Computed values

low-density amorphous InGaZnO₄ (4.75 g/cm³), O atom (bonded to 1 In and 2 Zn at 1.90 to 2.08 Å), defect-free, quenched sample 3 by LAK on r2SCAN geometries (remark: such values missed their lab check; a learned potential made the glass) → ¹⁷O quadrupolar coupling constant C_Q 3.86 MHz
non-crystalline In–Ga–Zn oxide with [In]:[Ga]:[Zn] = 1:3:2, O atom (neighbours Ga at 1.92 Å (which has 4 O), Ga at 1.94 Å (4 O), Zn at 2.00 Å (4 O), In at 2.27 Å (5 O); 2.62 Å from the defect) at an O vacancy holding one H (charge +1; as H on metal; the missing O was bonded to 2 In, 1 Ga and 1 Zn; nearest metals Ga at 1.7 Å, In at 2.1 Å, In at 2.6 Å, Zn at 2.6 Å and Ga at 3.7 Å) by DFT-r2SCAN (remark: such values missed their lab check; a learned potential made the glass) → ¹⁷O quadrupolar coupling constant C_Q -1.54 MHz, EFG asymmetry parameter η 0.57